Calculated properties

- Pd2Pb5Te2 (space group R-3m): r2SCAN+rVV10 net magnetic moment 0.00 μB/atom
- Re6CN (space group P-6m2): DFT-r2SCAN net magnetic moment 0.00 μB/atom